First-principles data

- HfO2 in Pca21, Al on Hf's site next to Ta on Hf's site, charge +1, spin 1/2, about C1 symmetry, nucleus: Ta with 7 O at 1.93 to 2.26 Å, part of the defect, 4.19 Å from the atom with the most spin: HSE (remark: transition-metal guests' couplings missed their lab check; the PAW potential made test molecules' isotropic parts too large; the electron may be partly the host's own; the isotropic part lacks core polarization; in a test radical the isotropic part was over 25% off the all-electron value) Fermi contact term of the ¹⁸¹Ta hyperfine coupling -0.11 MHz